Simulation summary

Calculations on the v<sub>Br</sub> (q = 0) defect in YInSnBr<sub>6</sub> [#149] (supercell size: 27 atoms) with DSH (remark: doubtful) yield a calculated widest gap near the Fermi level of 2.446 eV. With HSEsol, we obtain for Sc<sub>2</sub>Au<sub>3</sub>Ag(1 1 0) surface [#99] (12.4 Å thick film) a calculated band gap of 0.00 eV. Calculations on Hf<sub>2</sub>Pd<sub>3</sub>Ag(1 1 0) surface [#99] (7.3 Å thick film) with r2SCAN meta-GGA yield a density of states within about 0.2 eV of the Fermi level of 0.513 states/eV per atom. Calculations on Rh<sub>3</sub>Pd(1 1 0) surface [#123] (5.7 Å thick film) with r2SCAN+SOC yield a calculated band gap of 0.00 eV.